HSE06 hybrid DFT run on Si₂N₂O [Cmc2₁, no. 36], interstitial Ca diffusion, orthorhombic, charge state +2 finished: migration energy barrier along the [0 0 1] direction = 1.03 eV
HSE06 hybrid DFT run on ZnO, interstitial Co diffusion, charge state +2, unpaired electrons: 3 finished: barrier to migration along the (0 0 1) plane = 0.70 eV
r2SCAN meta-GGA run on AlAs, N migration by the interstitial mechanism, zinc-blende, charge 0, unpaired electrons: 1 finished: activation energy for 3D migration = 1.71 eV
HSE06 hybrid DFT run on La₂O₃ [P3̄m1, no. 164], interstitial Au diffusion, hexagonal, charge state -1 (remark: In r2SCAN a form with the displaced host atom further from the guest, or the host further rearranged, lies up to 0.2 eV below the lowest compact form) finished: barrier to migration along the (0 0 1) plane = 0.91 eV